DFT results

Crystal	Symmetry	System	Functional	Result
(0 1 0)-oriented PdTeSe surface	P21/m	9.8 Å thin film	r²SCAN	workfunction 4.73 eV
Mg2Ga2S2Se3	P-3m1	two-dimensional (2D) nanosheet, 2-layer-thick film	rVV10	calculated minimum direct energy gap 0.401 eV
Y5Al3C4	P4/mbm	Si substituting for C (next to 1 Al), 1 in 16	PBEsol	D(E) averaged from about 0.4 eV below to about 0.4 eV above E_F 0.361 states/eV per atom
(11-20)-oriented HfTiN2 surface	R-3m	9.3 Å thin film	r2SCAN+SOC	workfunction 2.90 eV
Sc5SbSe5	C2/m	-	PBEsol	D(E) averaged from about 0.4 eV below to about 0.4 eV above E_F 0.370 states/eV per atom; Hill-averaged shear modulus G_H 45.41 GPa; Hill-averaged Young's modulus 112.0 GPa; Poisson's ratio (Voigt–Reuss–Hill average) 0.234; longitudinal sound velocity v_l (polycrystalline) 5.073 km s⁻¹; polycrystalline shear wave velocity 2.990 km s⁻¹
germanium ditelluride	-	(001) slab, thickness ~12 Å, Se replacing the outermost Te atoms	HSE06	ionization potential 5.54 eV
SrAuGa2Sn	Imm2	-	mBEEF	D(E) averaged from about 0.2 eV below to about 0.2 eV above E_F 0.308 states/eV per atom
sodium triniobate	Pmmn	substitutional Zr impurity at the Nb site (Zr_Nb) (4-fold site), 1 out of 12	PBEsol	total spin magnetic moment of the cell 1 μB; maximum local spin moment 0.233 μB